Calculated properties

Calculations on the (100) surface of BaMnP [P4/nmm] (7.5 Å film) with PBEsol yield a surface energy of 1.04 J/m2. With HSE06, we obtain for Ge substituting for B (site 1 of 2) in GaAlBP3 [P3m1] (1 in 6) a calculated widest gap near the Fermi level of 0.342 eV and a calculated gap between filled and empty levels of 0.000 eV. Calculations on the Cu2AgLa8(010) surface [C2/m] (thickness t = 7.7 Å) with HISS yield a calculated band gap of 0.00 eV. With MACE-MPA-0 (machine-learned potential), we obtain for the (001) surface of ScHfAg [Pnma] (12.0 Å film) a surface energy of 2.04 J/m2. With PBE0, we obtain for ReGe5N6O3 [P1] (middle one of the dopant pairs) (remark: doubtful) a calculated widest gap near the Fermi level of 2.485 eV. With r²SCAN, we obtain for a neutral vacancy on the indium sublattice (V_In) in InCo4Mn [F-43m] (supercell size: 24 atoms) (remark: doubtful) a net spin moment of the cell of 43.78 μB. Calculations on Ni3Co4 [Immm] with r²SCAN yield a formation energy of -0.02 eV/atom. With r²SCAN, we obtain for a zirconium dopant on a hafnium site (Zr_Hf) in HfAsP [P4/nmm] (1 out of 8) a density of states within about 0.4 eV of the Fermi level of 0.299 states/eV per atom. Calculations on Sc3PdCu2Zn3 [P-62m] with PBEsol yield a density of states within about 0.4 eV of the Fermi level of 0.753 states/eV per atom. Calculations on Si substituting for C in Al2CO [P-4m2] (1 in 8) with r²SCAN yield a calculated widest gap near the Fermi level of 0.562 eV and a calculated gap between filled and empty levels of 0.562 eV. Calculations on Y4Hf3O12 [P-1] with r²SCAN yield a formation energy of -3.97 eV/atom. Calculations on the CuAgLaGe2(100) surface [I-4m2] (thickness t = 4.3 Å) with LDA yield a density of states within about 0.2 eV of the Fermi level of 0.509 states/eV per atom. With r²SCAN, we obtain for the AlGaN2(010) surface [Pna2_1] (thickness t = 9.4 Å) a mean distance to the nearest neighbour of 1.856 Å, a distance between the film's outermost nuclei of 7.923 Å and a shortest distance between two atoms of 1.781 Å. Calculations on TiAuZn2 [Fm-3m] with PBEsol+DMFT yield a largest lasting moment of a d shell in the paramagnet of 0.652 μB, a largest instantaneous moment of a d shell of 1.902 μB and a mass enhancement of the quasiparticles of 1.494. Calculations on the (100) surface of Pt5Al [C2/m] (11.5 Å film) with PET-OMAD-S (machine-learned potential) yield a surface energy of 1.73 J/m2. With BEEF-vdW, we obtain for the NbTa2TiC4(110) surface [P4mm] (thickness t = 8.8 Å) a density of states within about 0.2 eV of the Fermi level of 0.310 states/eV per atom. With HSE06, we obtain for SnGaAg14 [Amm2] a density of states within about 0.4 eV of the Fermi level of 0.240 states/eV per atom. Calculations on a neutral gallium interstitial (Ga_i) in AlGa2Ca4 [R-3m] (28-atom supercell, referenced to the pure elements) with r²SCAN yield a formation energy of -0.89 eV. Calculations on the Sn2CuPdLa(100) surface [P4/nmm] (thickness t = 4.5 Å) with HSE06 yield a work function of 4.19 eV. With PBEsol, we obtain for Cu2AgMg [I-4m2] a density of states within about 0.4 eV of the Fermi level of 0.297 states/eV per atom. With B1WC, we obtain for neutral phosphorus on the indium site (P_In) (site 2 of 2) in Al2In2PAs3 [P3m1] (supercell size: 32 atoms) a calculated widest gap near the Fermi level of 0.548 eV and a calculated gap between filled and empty levels of 0.548 eV. With HSE06, we obtain for Zn2SSe [Cm] a calculated widest gap near the Fermi level of 2.673 eV and a calculated gap between filled and empty levels of 2.673 eV. With r²SCAN, we obtain for a neutral N vacancy (next to 6 Zr) in HfZr3N4 [P-6m2] (32-atom cell) a density of states within about 0.4 eV of the Fermi level of 0.299 states/eV per atom. Calculations on Au8SiGeO8 [P-4] with r2SCAN0 (remark: doubtful: it includes the strain energy of another functional's geometry) yield an energy of mixing from Au4SiO4 and Au4GeO4 in the P42/n structure of -0.252 meV/atom.